DFT results

the reaction HCOOH* → COOH* + H* on Mo(110) precovered with 1.8 CH2CHCHCH2 per nm², 1.12 nm² cell by harmonic transition-state theory on rev-vdW-DF2 (remark: this method missed its lab check on clean surfaces' barriers; the layer has a lower arrangement that the search missed; the barrier may be too high, as the path starts above the reactants' lowest state) -> base-10 logarithm of the forward reaction rate constant in s⁻¹ at 200 °C 11.3, base-10 logarithm of the forward reaction rate constant in s⁻¹ at 300 °C 11.7, base-10 logarithm of the forward reaction rate constant in s⁻¹ at 400 °C 12.0, log10(k_rev/s⁻¹) at 300 °C, per site at unit coverages 4.4
RuOF4(a) → RuF4(a) + O(a) on the Ru(0001) surface with a preadsorbed silicon density of 11.8 atoms/nm², 1.02 nm² cell by harmonic transition-state theory on r2SCAN+rVV10//rev-vdW-DF2 (remark: the same calculation in rev-vdW-DF2 missed its lab check on clean surfaces' barriers; the surface itself rearranges; an adsorbed state may be short-lived; it may split as it lands; the layer has a lower arrangement that the search missed; no saddle was found on the path; may be too fast, as any rise to the separated fragments isn't counted; further bonds break past the saddle) -> base-10 logarithm of the forward reaction rate constant in s⁻¹ at 200 °C 13.0, base-10 logarithm of the forward reaction rate constant in s⁻¹ at 300 °C 13.1, base-10 logarithm of the forward reaction rate constant in s⁻¹ at 400 °C 13.1
elementary step CH3CH2I* → CH3CHI* + H* on Ir(111) precovered with 1.9 cyclopentadienyl groups per nm², 1.61 nm² cell by harmonic transition-state theory on rev-vdW-DF2 (remark: this method missed its lab check on clean surfaces' barriers; the layer has a lower arrangement that the search missed; further bonds break past the saddle) -> base-10 logarithm of the forward reaction rate constant in s⁻¹ at 200 °C 2.1, base-10 logarithm of the forward reaction rate constant in s⁻¹ at 300 °C 3.8, base-10 logarithm of the forward reaction rate constant in s⁻¹ at 400 °C 5.0, log10(k_rev/s⁻¹) at 300 °C, per site at unit coverages 2.4
reaction Rh(EtCp)(chd)* + O* → Rh(cyclo[CH2CHCHCHCHCH])(EtCp)* + OH* on Rh(211) precovered with 7.9 O per nm², 1.78 nm² cell, chd: 1,3-cyclohexadiene by harmonic transition-state theory on rev-vdW-DF2 (remark: this method missed its lab check on clean surfaces' barriers; the layer rearranges into a higher form than its reference, and a lower one may exist; an adsorbate's ring lies on the surface, and has nearly left its metal; the surface itself rearranges; the barrier may be too low, as DFT didn't follow the whole path; may be too fast, as any rise to the separated fragments isn't counted) -> log10(kf/s⁻¹) at 200 °C, per site at unit coverages 9.1, log10(kf/s⁻¹) at 300 °C, per site at unit coverages 9.8, log10(kf/s⁻¹) at 400 °C, per site at unit coverages 10.3